Calculated properties

## Sr₀.₅Pb₀.₅Hf₀.₅Ti₀.₅O₃/LaScO₃ interface on a (001) KTaO₃ substrate
a dielectric-dependent hybrid + SOC results
remark: this method failed a lab check: barrier for electrons
electron barrier from the first layer into the second: 1.920 eV

## Sn (100) [I4₁/amd] on top of ScAlN₂ (100) [Pmc2₁] [wurtzite (11-20)]
r2SCAN+rVV10 with HSE06 band edges results
remark: this method failed a lab check: a barrier's change between two metals on one substrate
electron barrier: 2.33 eV
hole barrier: 1.88 eV

## Pm-3m LuMg(100) on Pnma MoGe2(101)
r2SCAN+rVV10 results
work of separation: 3.61 J/m²
shortest distance across: 2.54 Å
contact potential: -1.46 eV

## AlP (100) [F4̄3m]/Ga₂AsP (001) [P4̄m2] [zincblende (100)], fit 4
HSE06 results
remark: not checked against measurements
valence offset (film less substrate): -0.94 eV
conduction offset (film less substrate): -0.45 eV

## Fm-3m CoO(100) on Pm-3m ScF3(100)
r2SCAN+rVV10 with HSE06 band edges results
valence offset (film less substrate): 6.29 eV
conduction offset (film less substrate): 1.11 eV

## Ge–a-Ti₀.₆Hf₀.₄O₂ interface
r2SCAN with hybrid band edges results
remark: a learned potential made the glass; this method failed its lab check
electron barrier: 1.535 eV
hole barrier: 2.761 eV

## VRh on AlN(10-10)
r2SCAN results
interface energy: 1.98 J/m²

## amorphous Ti0.8Zn0.2O1.8 on monolayer WS2
r2SCAN with hybrid band edges results
remark: a learned potential made the glass; this method failed its lab check
electron barrier: 0.301 eV
hole barrier: 2.275 eV

## O-terminated diamond (001) contacted by TiFe
r2SCAN with HSE06 band edges results
remark: this method failed its lab check
electron barrier: 3.24 eV
hole barrier: 2.06 eV

## β-(Al₀.₇₅In₀.₂₅)₂O₃/β-AlGaO₃ interface on a (001) β-Ga₂O₃ substrate
a dielectric-dependent hybrid + SOC results
electron barrier from the first layer into the second: 0.080 eV
theoretical first layer's gap: 6.107 eV
theoretical second layer's gap: 6.044 eV

## Pm-3m PrMg(100) on I4mm BaSrTi2O6(110) [perovskite (100)]
r2SCAN+rVV10 results
remark: this method failed a lab check: work of separation
work of separation: 3.42 J/m²

## largely disordered LuZr on amorphous HfO2 with 7 O/nm² between them
r2SCAN results
remark: a learned potential made the glass; this method failed its lab check
effective work function: 3.365 eV

## Ti₃Al (0001) [P6₃/mmc]/Ag₂SeO₄ (001) [Fddd] junction
r2SCAN+rVV10 results
shortest distance across: 1.82 Å
interface dipole: -1.00 eV

## B incorporated on Al or Ga sites at the Al₀.₅Ga₀.₅As/GaAs(001) heterojunction interface, 1.56×10¹⁴ atoms/cm²
HSE06 results
energy relative to the main interface site (in place of Ga, in the interior of GaAs): 0.00 eV
energy relative to the main interface site (in place of Ga, in the fourth atomic layer of GaAs): 0.00 eV
energy relative to the main interface site (in place of Al, in the first atomic layer of Al0.5Ga0.5As): 0.01 eV
energy relative to the main interface site (in place of Al, in the interior of Al0.5Ga0.5As): 0.04 eV

## RbNdSe₂ (101̄1) [R3̄m]/InGaP₂ (100) [P4̄m2] [zincblende (110)] junction
r2SCAN+rVV10 results
work of separation: 0.42 J/m²
shortest distance across: 2.65 Å
interface dipole: -1.54 eV

## In₀.₄₃₇₅Al₀.₅₆₂₅As₀.₆₂₅Sb₀.₃₇₅/In₀.₉₃₇₅Al₀.₀₆₂₅As₀.₈₇₅Sb₀.₁₂₅ interface on a (001) GaSb substrate
HSE06 + SOC results
electron barrier from the first layer into the second: -0.756 eV
hole barrier from the first layer into the second: -0.011 eV
theoretical first layer's gap: 1.017 eV
theoretical second layer's gap: 0.250 eV

## In in place of Si at the interface of TiSi(111) on Si(001), 1.12×10¹⁴ per cm²
r2SCAN results
remark: a nearly equal site gives another shift; an idealized interface; this method failed its lab check
electron barrier: 0.53 eV
hole barrier: 0.25 eV

## InSe (0001) [P6₃/mmc]/YSF (0001) [P6₃/mmc] junction
r2SCAN+rVV10 results
work of separation: 0.34 J/m²
shortest distance across: 3.12 Å
interface dipole: -0.64 eV

## Bi₂Se₃ (0001) [R3̄m]/Ag₂GeS₃ (100) [Cmc2₁] junction
r2SCAN+rVV10 results
work of separation: 0.26 J/m²
shortest distance across: 3.28 Å
interface dipole: -0.17 eV

## substitutional O on the As site at the In₀.₅Al₀.₅As/In₀.₅Ga₀.₅As(001) interface, 1.44×10¹⁴ atoms/cm²
r2SCAN results
segregation energy (from the interior of In0.5Ga0.5As): -1.00 eV
segregation energy (from the interior of In0.5Al0.5As): -0.02 eV
partition energy (inside In0.5Al0.5As less inside In0.5Ga0.5As): -0.98 eV
shift of the band offsets (In0.5Al0.5As less In0.5Ga0.5As): 0.03 eV

## BaAgSb (0001) [P6₃/mmc]/LiCoO₂ (0001) [R3̄m] junction
r2SCAN+rVV10 results
work of separation: 1.13 J/m²
shortest distance across: 2.62 Å
interface dipole: 0.33 eV

## R-3m PtTe(0001) on R3m NiS(02-21)
r2SCAN+rVV10 results
work of separation: 0.78 J/m²
shortest distance across: 2.41 Å
contact potential: -0.53 eV

## InGaAs₂ (110) contacted by ZrGe₂
r2SCAN with HSE06 band edges results
remark: this method failed a lab check: a barrier's change between two contacts on one III–V crystal; this method failed a lab check: a barrier's change between two nitrides or other such compounds on Si or Ge
electron barrier: -0.16 eV
hole barrier: 0.68 eV

## CuZn (110) in contact with rock salt-type TiN (110)
r2SCAN+rVV10 results
work of separation: 2.84 J/m²
work of adhesion (at most twice the metal's surface energy): 2.84 J/m²
contact angle: 41 degrees
spacing: 2.14 Å

## Se-doped Sc₃Si₅(112̄0)/Si(001) interface (Se on Si site), 1.12×10¹⁴ atoms/cm²
HSE06 results
remark: an idealized interface; the same calculation in r2SCAN failed its lab check
electron barrier: 0.19 eV
hole barrier: 0.96 eV

## TiAl (101) in contact with B-terminated aluminium diboride-type ZrB₂ (0001)
r2SCAN+rVV10 results
remark: this method failed its lab check
work of separation: 5.65 J/m²
work of adhesion (at most twice the metal's surface energy): 4.09 J/m²
contact angle: 0 degrees

## Fm-3m GeTe(100) on Pbca PdSe2(001)
r2SCAN+rVV10 results
work of separation: 0.53 J/m²
shortest distance across: 2.96 Å
interface dipole: -0.53 eV

## CuAl2 on SiGe(001)
r2SCAN with HSE06 band edges results
remark: this method failed its lab check
electron barrier: 0.72 eV
hole barrier: 0.31 eV

## epitaxial BaO on Si(001), with 0 added O atoms
r2SCAN with HSE06 band edges results
remark: this method failed its lab check
hole barrier: 2.10 eV
photoemission threshold: 1.05 eV

## MnAl (201) [P4/mmm]/Hf₅Si₃ (101̄0) [P6₃/mcm] junction
r2SCAN+rVV10 results
work of separation: 3.51 J/m²
shortest distance across: 2.41 Å
contact potential: -0.24 eV

## GaN–a-Si₀.₈Zr₀.₂O₁.₄₅N₀.₃₆ interface
r2SCAN with hybrid band edges results
remark: a learned potential made the glass; this method failed a lab check: barrier for electrons
electron barrier: 3.057 eV

## NbPt/a-HfO₂ stack
r2SCAN results
remark: a learned potential made the glass; this method failed a lab check: effective work function on HfO₂
effective work function: 4.053 eV